DFT results

exchange reaction WCl₆(g) + AlH₃(g) → WHCl₅(g) + AlH₂Cl(g) by transition-state theory with Eckart tunneling on PW6B95-D3(BJ)//ωB97X-D3(BJ) (remark: not checked against measurements; part of the path wasn't followed, so the barrier may be higher) → log10(k∞/cm³ molecule⁻¹ s⁻¹) at 100 °C -13.9, log10(k∞/cm³ molecule⁻¹ s⁻¹) at 200 °C -13.5, log10(k∞/cm³ molecule⁻¹ s⁻¹) at 300 °C -13.3, log10(k∞/cm³ molecule⁻¹ s⁻¹) at 400 °C -13.1
gas-phase reaction Hf(CH3)2Cp2 + SiH(OSiH3)3 → Hf(Si(OSiH3)3)(CH3)2Cp + CpH, second reactant: a molecular model of a hydride; surface modeled: silica by transition-state theory with Eckart tunneling on PBE0-D3(BJ)//ωB97X-D3(BJ) (remark: not checked against measurements) → log10(k∞/cm³ molecule⁻¹ s⁻¹) at 100 °C -48.0, log10(k∞/cm³ molecule⁻¹ s⁻¹) at 200 °C -41.6, log10(k∞/cm³ molecule⁻¹ s⁻¹) at 300 °C -37.4, log10(k∞/cm³ molecule⁻¹ s⁻¹) at 400 °C -34.4
protolytic elimination of HF from TiF₄ + H₂O₂ to form Ti(OOH)F₃ in the gas phase by transition-state theory with Eckart tunneling on r2SCAN-D4//ωB97X-D3(BJ) (remark: the same calculation in ωB97M-V missed its lab check on rates) → log10(k∞/cm³ molecule⁻¹ s⁻¹) at 100 °C -15.5, log10(k∞/cm³ molecule⁻¹ s⁻¹) at 200 °C -15.2, log10(k∞/cm³ molecule⁻¹ s⁻¹) at 300 °C -14.9, log10(k∞/cm³ molecule⁻¹ s⁻¹) at 400 °C -14.8
the gas-phase oxidative addition Ni(CO)3 + CH3CH2I → Ni(C2H5)I(CO)3 by transition-state theory with Eckart tunneling on r2SCAN-D4//ωB97X-D3(BJ) (remark: the same calculation in ωB97M-V missed its lab check on rates; may be far slower at low pressure; backside and radical paths weren't searched) → log10(k∞/cm³ molecule⁻¹ s⁻¹) at 100 °C -24.5, log10(k∞/cm³ molecule⁻¹ s⁻¹) at 200 °C -22.4, log10(k∞/cm³ molecule⁻¹ s⁻¹) at 300 °C -21.0, log10(k∞/cm³ molecule⁻¹ s⁻¹) at 400 °C -20.0
formation of BCl₂SiClF₂ from BCl₃ and SiF₂ via gas-phase insertion by transition-state theory with Eckart tunneling on CCSD(T)//ωB97X-D3(BJ) (remark: the same calculation in ωB97M-V missed its lab check on rates; may be far slower at low pressure) → log10(k∞/cm³ molecule⁻¹ s⁻¹) at 100 °C -17.1, log10(k∞/cm³ molecule⁻¹ s⁻¹) at 200 °C -16.4, log10(k∞/cm³ molecule⁻¹ s⁻¹) at 300 °C -15.9, log10(k∞/cm³ molecule⁻¹ s⁻¹) at 400 °C -15.6
the gas-phase abstraction GeCl4 + SiCl3 → GeCl3 + SiCl4 by transition-state theory with Eckart tunneling on CCSD(T)//ωB97X-D3(BJ) (remark: this method's rates of abstraction were about tenfold off measurements; its basis overbinds saddles with such heavy atoms, so the barrier is probably too low) → log10(k∞/cm³ molecule⁻¹ s⁻¹) at 100 °C -18.7, log10(k∞/cm³ molecule⁻¹ s⁻¹) at 200 °C -17.8, log10(k∞/cm³ molecule⁻¹ s⁻¹) at 300 °C -17.1, log10(k∞/cm³ molecule⁻¹ s⁻¹) at 400 °C -16.7
gas-phase abstraction Ru(cymene)(tmm) + H → Ru(cyclo[C(CH(CH3)2)CHCHC(CH2)CHCH])(tmm) + H2, cymene: p-cymene, tmm: trimethylenemethane by transition-state theory with Eckart tunneling on r2SCAN-D4//ωB97X-D3(BJ) (remark: not checked against measurements) → log10(k∞/cm³ molecule⁻¹ s⁻¹) at 100 °C -10.4, log10(k∞/cm³ molecule⁻¹ s⁻¹) at 200 °C -10.5, log10(k∞/cm³ molecule⁻¹ s⁻¹) at 300 °C -10.5, log10(k∞/cm³ molecule⁻¹ s⁻¹) at 400 °C -10.5
protolytic elimination of HCl from SiCl(CH₃)₃ + HI to form SiI(CH₃)₃ in the gas phase by transition-state theory with Eckart tunneling on ωB97M-V//ωB97X-D3(BJ) (remark: this method missed its lab check on rates) → log10(k∞/cm³ molecule⁻¹ s⁻¹) at 100 °C -35.2, log10(k∞/cm³ molecule⁻¹ s⁻¹) at 200 °C -30.5, log10(k∞/cm³ molecule⁻¹ s⁻¹) at 300 °C -27.4, log10(k∞/cm³ molecule⁻¹ s⁻¹) at 400 °C -25.2
gas-phase formation of Rh(SiH₃)(CO)₂ and HCl from RhCl(CO)₂ and SiH₄ by silylation by transition-state theory with Eckart tunneling on PBE0-D3(BJ)//ωB97X-D3(BJ) (remark: not checked against measurements) → log10(k∞/cm³ molecule⁻¹ s⁻¹) at 100 °C -13.3, log10(k∞/cm³ molecule⁻¹ s⁻¹) at 200 °C -13.2, log10(k∞/cm³ molecule⁻¹ s⁻¹) at 300 °C -13.1, log10(k∞/cm³ molecule⁻¹ s⁻¹) at 400 °C -13.0
gas-phase abstraction Ir(EtCp)(cod) + CH3 → Ir(cyclo[C(CH2CH2)CHCHCHCH])(cod) + CH4, cod: 1,5-cyclooctadiene by transition-state theory with Eckart tunneling on PBE0-D3(BJ)//ωB97X-D3(BJ) (remark: not checked against measurements) → log10(k∞/cm³ molecule⁻¹ s⁻¹) at 100 °C -18.4, log10(k∞/cm³ molecule⁻¹ s⁻¹) at 200 °C -17.5, log10(k∞/cm³ molecule⁻¹ s⁻¹) at 300 °C -16.9, log10(k∞/cm³ molecule⁻¹ s⁻¹) at 400 °C -16.3
gas-phase formation of Ta(SiH₃)I₄ and HI from TaI₅ and SiH₄ by silylation by transition-state theory with Eckart tunneling on ωB97M-V//ωB97X-D3(BJ) (remark: not checked against measurements) → log10(k∞/cm³ molecule⁻¹ s⁻¹) at 100 °C -28.6, log10(k∞/cm³ molecule⁻¹ s⁻¹) at 200 °C -25.3, log10(k∞/cm³ molecule⁻¹ s⁻¹) at 300 °C -23.2, log10(k∞/cm³ molecule⁻¹ s⁻¹) at 400 °C -21.6
protolytic elimination of HF from WF₆ + H₂O₂ to form W(OOH)F₅ in the gas phase by transition-state theory with Eckart tunneling on CCSD(T)//ωB97X-D3(BJ) (remark: the same calculation in ωB97M-V missed its lab check on rates; its basis overbinds saddles with such heavy atoms, so the barrier is probably too low) → log10(k∞/cm³ molecule⁻¹ s⁻¹) at 100 °C -24.7, log10(k∞/cm³ molecule⁻¹ s⁻¹) at 200 °C -22.4, log10(k∞/cm³ molecule⁻¹ s⁻¹) at 300 °C -20.8, log10(k∞/cm³ molecule⁻¹ s⁻¹) at 400 °C -19.7
gas-phase reaction Si(CH3)3(N(CH3)2) + SiCl(OSiH3)3 → SiCl(CH3)3 + Si(OSiH3)3(N(CH3)2), second reactant: a molecular model of a chloride; surface modeled: silica by transition-state theory with Eckart tunneling on ωB97M-V//ωB97X-D3(BJ) (remark: not checked against measurements; part of the path wasn't followed, so the barrier may be higher) → log10(k∞/cm³ molecule⁻¹ s⁻¹) at 100 °C -32.2, log10(k∞/cm³ molecule⁻¹ s⁻¹) at 200 °C -29.4, log10(k∞/cm³ molecule⁻¹ s⁻¹) at 300 °C -27.5, log10(k∞/cm³ molecule⁻¹ s⁻¹) at 400 °C -26.1
gas-phase reaction Si(CH3)3(OCH3) + SiH(OSiH3)3 → Si(CH3)3(Si(OSiH3)3) + CH3OH, second reactant: a molecular model of a hydride; surface modeled: silica by transition-state theory with Eckart tunneling on r2SCAN-D4//ωB97X-D3(BJ) (remark: not checked against measurements) → log10(k∞/cm³ molecule⁻¹ s⁻¹) at 100 °C -52.8, log10(k∞/cm³ molecule⁻¹ s⁻¹) at 200 °C -45.0, log10(k∞/cm³ molecule⁻¹ s⁻¹) at 300 °C -39.8, log10(k∞/cm³ molecule⁻¹ s⁻¹) at 400 °C -36.2
the gas-phase reaction MoF6 + Si(OH)(NH2)3 → Mo(OSi(NH2)3)F5 + HF, second reactant: a molecular model of a silanol on nitride; surface modeled: silicon nitride by transition-state theory with Eckart tunneling on r2SCAN-D4//ωB97X-D3(BJ) (remark: not checked against measurements) → log10(k∞/cm³ molecule⁻¹ s⁻¹) at 100 °C -19.2, log10(k∞/cm³ molecule⁻¹ s⁻¹) at 200 °C -18.5, log10(k∞/cm³ molecule⁻¹ s⁻¹) at 300 °C -17.9, log10(k∞/cm³ molecule⁻¹ s⁻¹) at 400 °C -17.6
the gas-phase oxidative addition RhCl(CO)2 + NH3 → RhH(NH2)Cl(CO)2 by transition-state theory with Eckart tunneling on PBE0-D3(BJ)//ωB97X-D3(BJ) (remark: the same calculation in ωB97M-V missed its lab check on rates; may be far slower at low pressure; the pair may be trapped as a complex) → log10(k∞/cm³ molecule⁻¹ s⁻¹) at 100 °C -21.7, log10(k∞/cm³ molecule⁻¹ s⁻¹) at 200 °C -20.0, log10(k∞/cm³ molecule⁻¹ s⁻¹) at 300 °C -18.8, log10(k∞/cm³ molecule⁻¹ s⁻¹) at 400 °C -18.0
gas-phase ligand exchange SiH3N(CH3)2 + Al(N(CH3)2)3 → SiH2(N(CH3)2)2 + AlH(N(CH3)2)2 by transition-state theory with Eckart tunneling on PBE0-D3(BJ)//ωB97X-D3(BJ) (remark: not checked against measurements; a lower saddle may exist; overstated, as the saddle lies below the reactants) → log10(k∞/cm³ molecule⁻¹ s⁻¹) at 100 °C -16.2, log10(k∞/cm³ molecule⁻¹ s⁻¹) at 200 °C -16.4, log10(k∞/cm³ molecule⁻¹ s⁻¹) at 300 °C -16.5, log10(k∞/cm³ molecule⁻¹ s⁻¹) at 400 °C -16.5
the gas-phase protolysis Ru(C2H5)Cp(CO)2 + HCl → Ru(C2H5)Cl(CO)2 + CpH by transition-state theory with Eckart tunneling on PW6B95-D3(BJ)//ωB97X-D3(BJ) (ωB97X-V for some structures) (remark: the same calculation in ωB97M-V missed its lab check on rates; part of the path wasn't followed, so the barrier may be higher; a lower saddle may exist) → log10(k∞/cm³ molecule⁻¹ s⁻¹) at 100 °C -30.4, log10(k∞/cm³ molecule⁻¹ s⁻¹) at 200 °C -26.7, log10(k∞/cm³ molecule⁻¹ s⁻¹) at 300 °C -24.3, log10(k∞/cm³ molecule⁻¹ s⁻¹) at 400 °C -22.6
exchange reaction RuOF₄(g) + Al(CH₃)₃(g) → RuO(CH₃)F₃(g) + Al(CH₃)₂F(g) by transition-state theory with Eckart tunneling on ωB97M-V//ωB97X-D3(BJ) (ωB97X-V for some structures) (remark: not checked against measurements; overstated, as the saddle lies below the reactants) → log10(k∞/cm³ molecule⁻¹ s⁻¹) at 100 °C -11.8, log10(k∞/cm³ molecule⁻¹ s⁻¹) at 200 °C -12.3, log10(k∞/cm³ molecule⁻¹ s⁻¹) at 300 °C -12.7, log10(k∞/cm³ molecule⁻¹ s⁻¹) at 400 °C -12.9
exchange reaction SiHCl₃(g) + Si₂H₆(g) → SiH₂Cl₂(g) + SiH₃SiH₂Cl(g) by transition-state theory with Eckart tunneling on PBE0-D3(BJ)//ωB97X-D3(BJ) (remark: not checked against measurements) → log10(k∞/cm³ molecule⁻¹ s⁻¹) at 100 °C -37.3, log10(k∞/cm³ molecule⁻¹ s⁻¹) at 200 °C -32.4, log10(k∞/cm³ molecule⁻¹ s⁻¹) at 300 °C -29.1, log10(k∞/cm³ molecule⁻¹ s⁻¹) at 400 °C -26.8
gas-phase abstraction Ir(MeCp)(cod) + H → Ir(cyclo[CH2CH2CHCHCH2CHCHCH])(MeCp) + H2, cod: 1,5-cyclooctadiene by transition-state theory with Eckart tunneling on PBE0-D3(BJ)//ωB97X-D3(BJ) (remark: not checked against measurements) → log10(k∞/cm³ molecule⁻¹ s⁻¹) at 100 °C -11.1, log10(k∞/cm³ molecule⁻¹ s⁻¹) at 200 °C -10.9, log10(k∞/cm³ molecule⁻¹ s⁻¹) at 300 °C -10.8, log10(k∞/cm³ molecule⁻¹ s⁻¹) at 400 °C -10.7
gas-phase ligand exchange TiCpCl3 + AlH3 → TiHCpCl2 + AlH2Cl by transition-state theory with Eckart tunneling on ωB97M-V//ωB97X-D3(BJ) (remark: not checked against measurements; in ωB97M-V at 300 °C it's limited by collisions, so only an upper bound; overstated, as the saddle lies below the reactants) → log10(k∞/cm³ molecule⁻¹ s⁻¹) at 100 °C -9.4, log10(k∞/cm³ molecule⁻¹ s⁻¹) at 200 °C -9.3, log10(k∞/cm³ molecule⁻¹ s⁻¹) at 300 °C -9.3, log10(k∞/cm³ molecule⁻¹ s⁻¹) at 400 °C -9.6
gas-phase reaction MoCl5 + Si(OH)(OSiH3)3 → Mo(OH)Cl4 + SiCl(OSiH3)3, second reactant: a molecular model of a lone silanol; surface modeled: silica by transition-state theory with Eckart tunneling on ωB97M-V//ωB97X-D3(BJ) (remark: not checked against measurements) → log10(k∞/cm³ molecule⁻¹ s⁻¹) at 100 °C -23.5, log10(k∞/cm³ molecule⁻¹ s⁻¹) at 200 °C -22.3, log10(k∞/cm³ molecule⁻¹ s⁻¹) at 300 °C -21.5, log10(k∞/cm³ molecule⁻¹ s⁻¹) at 400 °C -20.9
gas-phase reaction SiCl(CH3)3 + C6H5OH → Si(CH3)3(OC6H5) + HCl, second reactant: a molecular model of a phenolic hydroxyl; surface modeled: an oxidised carbon mask, or a resist by transition-state theory with Eckart tunneling on ωB97M-V//ωB97X-D3(BJ) (remark: not checked against measurements) → log10(k∞/cm³ molecule⁻¹ s⁻¹) at 100 °C -30.6, log10(k∞/cm³ molecule⁻¹ s⁻¹) at 200 °C -27.5, log10(k∞/cm³ molecule⁻¹ s⁻¹) at 300 °C -25.4, log10(k∞/cm³ molecule⁻¹ s⁻¹) at 400 °C -24.0